DFT results

r2SCAN predicts that CsCdHgGaSe4 [C2] (remark: doubtful: the cell and its end members may not have kept one structure) has an excess enthalpy over a mechanical mixture of I222 CsHg2GaSe4 and I222 CsCd2GaSe4 of 8.977 meV atom⁻¹.